When orthorhombic BaTeSe2 in No. 21 is calculated with r²SCAN+rVV10, the number of electrons in occupied 5p states per Ba atom is 6.0, the DOS-weighted average of E − EF over occupied Ba 5p states is -13.16 eV, the number of electrons in occupied 5s states per Te atom is 1.9, the DOS-weighted average of E − EF over occupied Te 5s states is -11.26 eV, the number of electrons in occupied 5p states per Te atom is 4.1 and the DOS-weighted average of E − EF over occupied Te 5p states is -2.88 eV.